DFT results

| Formula | System | Functional | Remark | Result |
|---|---|---|---|---|
| breakdown of CH2C already adsorbed on ruthenium (10-15) into CH2* and adsorbed C | - | harmonic transition-state theory on r2SCAN+rVV10//rev-vdW-DF2 | the same calculation in rev-vdW-DF2 missed its lab check on barriers | log10 of the forward rate constant in s⁻¹ (200 °C) -0.2; log10 of the forward rate constant in s⁻¹ (300 °C) 2.2; log10 of the forward rate constant in s⁻¹ (400 °C) 3.8; log10 of the backward rate constant in s⁻¹ (300 °C, per site at unit coverages) 2.8 |
| H elimination step Mo(N(CH3)2)4(ad) → Mo(CH3NCH2)(N(CH3)2)3(ad) + H(ad) on Si-modified Mo(110) (14.3 Si adatoms/nm²) | A = 1.75 nm² | harmonic transition-state theory on r2SCAN+rVV10//rev-vdW-DF2 | the same calculation in rev-vdW-DF2 missed its lab check on clean surfaces' barriers; includes a transfer of charge that depends on the cell, and is probably overstated | log10 of the forward rate constant in s⁻¹ (200 °C) 5.4; log10 of the forward rate constant in s⁻¹ (300 °C) 6.6; log10 of the forward rate constant in s⁻¹ (400 °C) 7.4 |